{"compound": "CuAu-ordered In0.5Ga0.5Sb", "space_group": "P-4m2", "method": "r²SCAN+rVV10", "heat of formation [eV/atom]": -0.18}
{"compound": "Mg2NbN3", "space_group": "P2_1/c", "method": "r²SCAN", "heat of formation [eV/atom]": -1.23}
{"compound": "NbCo2P3", "space_group": "P-6m2", "method": "r²SCAN+rVV10", "heat of formation [eV/atom]": -0.68}
{"compound": "Ti4O7", "space_group": "P1", "method": "r²SCAN+U", "heat of formation [eV/atom]": -3.24, "lab value": "Ti4O7 (P-1): formation enthalpy = -3389.6 kJ/mol (298 K)"}
{"compound": "ordered LaErMgIn0.5Al0.5", "space_group": "Fmm2", "method": "r²SCAN", "heat of formation [eV/atom]": -0.29}
{"compound": "FeScSb2O6", "space_group": "P2_1/c", "method": "r²SCAN+U+rVV10", "heat of formation [eV/atom]": -2.12}
{"compound": "GaZrO4", "space_group": "I4/mcm", "method": "r²SCAN", "heat of formation [eV/atom]": -2.42}
{"compound": "TlBaF5", "space_group": "Pnma", "method": "r²SCAN+rVV10", "heat of formation [eV/atom]": -3.03}
{"compound": "HfF4 (hafnium(IV) fluoride)", "space_group": "I4/mmm", "method": "r²SCAN+rVV10", "heat of formation [eV/atom]": -3.97, "lab value": "HfF4 (C2/c): formation enthalpy = -1930 kJ/mol, or -4.001 eV/atom (298 K, fluorine bomb calorimetry)"}
{"compound": "K2O", "space_group": "P63/mmc", "method": "r²SCAN", "heat of formation [eV/atom]": -1.05, "lab value": "K2O (anti-fluorite, Fm-3m): formation enthalpy = -86.4 kcal/mol (298 K)"}
{"compound": "Cd4TlBiAs4", "space_group": "P2/m", "method": "r²SCAN", "heat of formation [eV/atom]": -0.10}
{"compound": "ordered KHf0.5Ti0.5Te2", "space_group": "P2/m", "system": "spin polarization neglected", "method": "r²SCAN", "heat of formation [eV/atom]": -1.03}
{"compound": "LiMnAs", "space_group": "P4/nmm", "method": "r²SCAN", "heat of formation [eV/atom]": -0.71}
{"compound": "ZrSn2O6", "space_group": "R-3m", "method": "r²SCAN+rVV10", "heat of formation [eV/atom]": -2.33}
{"compound": "Hf2CuSi3", "space_group": "P-4m2", "method": "r²SCAN", "heat of formation [eV/atom]": -0.40}
{"compound": "Mg3ScN3", "space_group": "I4_132", "method": "r²SCAN", "heat of formation [eV/atom]": -1.09}
{"compound": "inverse Heusler Fe2RhGe", "method": "r²SCAN", "heat of formation [eV/atom]": -0.22}
{"compound": "TiTa2O7", "space_group": "P2_1/c", "system": "spin polarization neglected", "method": "r²SCAN+rVV10", "heat of formation [eV/atom]": -3.20}
{"compound": "Ag4Hg3Sn2Se9", "space_group": "P1", "method": "r²SCAN+rVV10", "heat of formation [eV/atom]": -0.25}
{"compound": "NbSn2Bi", "space_group": "C2/m", "method": "r²SCAN+rVV10", "heat of formation [eV/atom]": -0.05}
{"compound": "NaCaFeO2F2", "space_group": "P4/nmm", "method": "r²SCAN+U", "heat of formation [eV/atom]": -2.74}
{"compound": "Cu3NbO4", "space_group": "C2/c", "method": "r²SCAN", "heat of formation [eV/atom]": -1.51}
{"compound": "Ni2In2O5", "space_group": "P-1", "method": "r²SCAN+U", "heat of formation [eV/atom]": -1.54}
{"compound": "AgAlO2 (silver aluminum oxide)", "space_group": "I-4m2", "method": "r²SCAN", "heat of formation [eV/atom]": -2.04}
{"compound": "Co(CO3)F", "space_group": "Pnma", "method": "r²SCAN+U+rVV10", "heat of formation [eV/atom]": -1.51}
{"compound": "BaCa2O3", "space_group": "C2/m", "method": "r²SCAN", "heat of formation [eV/atom]": -3.02}
{"compound": "ZrNiAg2", "space_group": "Pmmn", "method": "r²SCAN", "heat of formation [eV/atom]": -0.21}
{"compound": "Sr2Nb2O5", "space_group": "P21", "method": "r²SCAN", "heat of formation [eV/atom]": -2.82}
{"compound": "YCrNbO6", "space_group": "P2/c", "method": "r²SCAN+U", "heat of formation [eV/atom]": -3.03}
{"compound": "Mn2GaAl(AsO4)4", "space_group": "C2", "method": "HSE", "heat of formation [eV/atom]": -1.66}
{"compound": "Fe3V2O8", "space_group": "Cmc2_1", "method": "r²SCAN+U", "heat of formation [eV/atom]": -2.00}
{"compound": "Sc3NbN4", "space_group": "P2/c", "method": "r²SCAN", "heat of formation [eV/atom]": -1.98}